Computed values

## ThPd6Pb (space group P4/mmm)
DFT (r2SCAN) results
volume-specific absorption cross-section σ_abs/V of a small sphere in H₂O (400–700 nm): 12 μm²/μm³
volume-specific absorption cross-section σ_abs/V of a small sphere in H₂O (700–1350 nm): 3.6 μm²/μm³

## V3MoMn4 (space group Pmmm)
DFT (r2SCAN) results
volume-specific absorption cross-section σ_abs/V of a small sphere in H₂O (400–700 nm): 9.2 μm²/μm³
volume-specific absorption cross-section σ_abs/V of a small sphere in H₂O (700–1350 nm): 5.7 μm²/μm³

## La2BiNF (space group I-4m2)
DFT (r2SCAN) results
volume-specific absorption cross-section σ_abs/V of a small sphere in H₂O (400–700 nm): 7.5 μm²/μm³
volume-specific absorption cross-section σ_abs/V of a small sphere in H₂O (700–1350 nm): 20 μm²/μm³

## Ti2O (dititanium monoxide) (space group Cmcm)
DFT (r2SCAN) results
volume-specific absorption cross-section σ_abs/V of a small sphere in H₂O (400–700 nm): 15 μm²/μm³
volume-specific absorption cross-section σ_abs/V of a small sphere in H₂O (700–1350 nm): 4.6 μm²/μm³

## PdPt2Zn4 (space group I4/mmm)
DFT (r2SCAN) results
volume-specific absorption cross-section σ_abs/V of a small sphere in H₂O (400–700 nm): 24 μm²/μm³
volume-specific absorption cross-section σ_abs/V of a small sphere in H₂O (700–1350 nm): 4.1 μm²/μm³

## Sr2Ir2Si2B (space group C2/m)
DFT (r2SCAN) results
volume-specific absorption cross-section σ_abs/V of a small sphere in H₂O (400–700 nm): 16 μm²/μm³
volume-specific absorption cross-section σ_abs/V of a small sphere in H₂O (700–1350 nm): 8.1 μm²/μm³

## HfPd4Zn2Ga (space group P4/mmm)
DFT (r2SCAN) results
volume-specific absorption cross-section σ_abs/V of a small sphere in H₂O (400–700 nm): 17 μm²/μm³
volume-specific absorption cross-section σ_abs/V of a small sphere in H₂O (700–1350 nm): 7.4 μm²/μm³

## Hf2TaTe6 (space group C2/m)
r2SCAN+rVV10 results
volume-specific absorption cross-section σ_abs/V of a small sphere in H₂O (400–700 nm): 18 μm²/μm³
volume-specific absorption cross-section σ_abs/V of a small sphere in H₂O (700–1350 nm): 7.2 μm²/μm³